OFR2 gives UCuP2 (I4/mmm) (remark: doubtful: it includes the strain energy of another functional's geometry) an E_form of -0.66 eV/atom.

HSE06 predicts that BaCuSi2 (Cmcm, No. 63) has an E_form of -0.24 eV/atom.